We ran transition-state theory on optB88-vdW//r2SCAN+rVV10 (no better than guessing on published processes) on the initial uptake of tricarbonyl(2,3-dimethylbutadiene)ruthenium after the inhibitor trimethoxy(propyl)silane (100 Pa; a full layer wherever it stays) on pair of bare Ru(0001) and, as its reference, amorphous SiO$_{2}$ with 4.1 OH/nm² (under 10 Pa of precursor) (remark: r2SCAN+rVV10 missed its lab check on sticking probabilities; first steps on ideal surfaces, not a film's selectivity; one patch of a glass that a learned potential made; the slab has a lower form; this approach missed its lab check on selectivity; uptake on Ru(0001) may be too high) and found that its base-10 logarithm of the uptake rate on Ru(0001) relative to SiO$_{2}$ at 250 °C is 3.8 and its base-10 logarithm of the uptake rate on Ru(0001) relative to SiO$_{2}$ at 350 °C is 3.3.